WC run on orthorhombic Zr₂Ru₃NiSi₃ (Amm2) (remark: doubtful: it includes the strain energy of another functional's geometry) finished: formation energy from the elements = -0.72 eV/atom
mBEEF run on stannite Cu2HgGeS4 (I-42m), P substituting for Ge, 1 in 4 (remark: doubtful: it includes the strain energy of another functional's geometry) finished: substitution energy = 1.73 eV
DFT (r2SCAN) run on hexagonal Mg₃RuRh₂Sn₃ (P6̄2m), (101̄0) surface plane, 19.5 Å thick film finished: mean nearest-neighbour distance = 2.712 Å, film thickness t from the outermost nuclear positions = 18.04 Å, minimum nearest-neighbour distance = 2.608 Å
N12-SX run on cubic Cs₂CrF₆ (Fm3̄m) finished: highest spin magnetic moment among all atomic sites = 1.846 μB
DFT (PBEsol) run on monoclinic Mo₃Cu₄Al₄ (Cm), Al_Mo⁰ defect (site 3 of 3), 33 atoms/cell finished: DOS near E_F (about ±0.4 eV) = 0.576 states/eV per atom
BLYP+D3 run on trigonal Ga₅AlN₄P₂ (P3), Ge_N defect (next to 1 Al and 3 Ga), 1 out of 12 (remark: doubtful) finished: net μ_spin per cell = 0.379 μB, highest spin magnetic moment among all atomic sites = 0.105 μB
DFT (PBEsol) run on hexagonal URhAl (P6̄2m), Ir_Rh defect (next to 6 Al and 3 U), 1 out of 9 finished: substitution energy = -0.20 eV
SevenNet-l3i5 (machine-learned potential) run on Au3GaAl2 (P21/m), neutral Al interstitial, 24-atom cell, from the pure elements finished: E_f = 0.49 eV
DFT (r2SCAN) run on tetragonal LaRhAsO (P4/nmm), Va_Rh⁰ defect, 32 atoms/cell finished: average outward breathing displacement of the defect's nearest neighbours = -0.146 Å, maximum atomic displacement in the host lattice = 0.153 Å
DFT (PBEsol) run on hexagonal Ti₄AuC₂As (P6̄m2), (112̄0) surface plane, 7.7 Å thick film finished: work function = 3.88 eV
DFT (r2SCAN) run on rhombohedral Zn₃Al₂Se₆ (R3), In_Zn defect, 16.7% In-doped finished: a-axis lattice constant = 6.981 Å, cell parameter along the c axis = 19.62 Å, mean distance between the dopant and its 4 nearest neighbours = 2.752 Å, ΔV/V (per-atom volumes) = 4.408 %
hybrid DFT (HSE06) run on tetragonal VPt₄ (I4/m), (100) surface plane, 9.2 Å thick film finished: calculated E_g = 0.00 eV